Ti₆CuAl₂ (#189)
functional: DFT-PBEsol
E_form: -0.20 eV/atom

YNpSb₂ (#123), Nb dopant on a Np site (NbNp), 1 in 8
functional: DFT-PBEsol
lattice parameter a: 4.299 Å
unit-cell edge length c: 6.069 Å
average distance from the impurity site to the 6 nearest atoms: 2.924 Å
volume change per atom: -1.723 %

YB₆ (#221), Na dopant on an Y site (NaY), 1 in 8
functional: DFT-PBEsol
near-Fermi-level density of states (DOS, window half-width ≈ 0.4 eV): 0.109 states/eV per atom

CuNi5Se8 (F-43m), Sn substituting for Ni (4-fold site), 20% Sn
functional: DFT-HSE06
near-Fermi-level density of states (DOS, window half-width ≈ 0.4 eV): 0.454 states/eV per atom

TiNiAl2 (P3m1), Zn substituting for Ni, 1 in 9
functional: DFT-PBEsol
substitutional energy: 0.84 eV

CaZn₂GaAl (#119), (100) surface, 8.1 Å film
functional: EV93
computed energy band gap: 0.00 eV

ScInTe2 (R-3m)
functional: DFT-PBEsol
near-Fermi-level density of states (DOS, window half-width ≈ 0.2 eV): 0.228 states/eV per atom
average vF: 3.164 10⁵ m/s
G_Hill: 24.66 GPa
Hill-averaged Young's modulus: 60.77 GPa
stiffness matrix element C11: 67.64 GPa
stiffness matrix element C12: 18.03 GPa

LaCuO₃ (#57), (010) surface, 19.0 Å film
functional: DFT-HSE06
surface energy σ: 0.98 J m⁻²

ScSe (P63/mmc), neutral Se vacancy, 36-atom cell
functional: DFT-PBEsol
near-Fermi-level density of states (DOS, window half-width ≈ 0.4 eV): 0.724 states/eV per atom

CuFeCoGe₂ (#51), Li dopant on a Cu site (LiCu), 12.5% Li
functional: DFT-HSE06
near-Fermi-level density of states (DOS, window half-width ≈ 0.4 eV): 0.279 states/eV per atom

PbPdO2 (Imma), neutral Pd vacancy, 32-atom cell, from the pure elements
functional: DFT (LDA)
remark: doubtful: it includes the strain energy of another functional's geometry
formation energy E_f: 2.16 eV

Ta₅Mo₂ (#12)
functional: EAM (force field)
lowest optical-branch frequency at the BZ center (negative for an imaginary mode): 82.65 cm^-1

Sc₂HfRu₃ (#123), (101) surface, 6.0 Å film
functional: DFT-r2SCAN
surface energy σ: 2.46 J m⁻²

GeRhTe₃ (#148), nanosheet, 1 layer
functional: DFT-r2SCAN
computed energy band gap: 0.73 eV

Sc2Pd2Sn (P4/mbm), (100) surface, 11.2 Å film
functional: r2SCAN+SOC
work function Φ: 3.37 eV

Rb₂NiCl₅ (#107), (100) surface, 10.5 Å film
functional: HISS
electron affinity (EA): 6.11 eV

ordered Ge₀.₄Si₀.₆ (#74), neutral Si interstitial (Siᵢ), 50-atom cell, Ge-rich
functional: SevenNet-0 (machine-learned potential)
formation energy E_f: 2.03 eV

Pd3Au13 (Amm2), neutral Au vacancy (site 1 of 7), 32-atom cell
functional: DFT-PBEsol
near-Fermi-level density of states (DOS, window half-width ≈ 0.4 eV): 0.334 states/eV per atom

TaNb4VC3 (P1), neutral V vacancy, 36-atom cell
functional: DFT-HSE06
near-Fermi-level density of states (DOS, window half-width ≈ 0.4 eV): 0.340 states/eV per atom

InBiS, Te dopant on a S site (TeS) in a sheet, 1 in 12
functional: HISS
electron affinity (EA): 3.16 eV

Ir2Pt (Cmcm), Co substituting for Pt, 1 in 12
functional: DFT-r2SCAN
remark: doubtful
total spin magnetic moment of the cell: 3.185 Bohr magnetons

ordered TiIn₀.₈Al₀.₂ (#123), (101) surface, 8.7 Å film
functional: DFT-PBEsol
surface energy σ: 1.74 J m⁻²

VRu₃ (#221), (111) surface, 13.0 Å film
functional: PET-OMat-S (machine-learned potential)
surface energy σ: 2.10 J m⁻²

KHS (#160), (112̄0) surface, 7.4 Å film
functional: DFT-r2SCAN
electron affinity (EA): 1.32 eV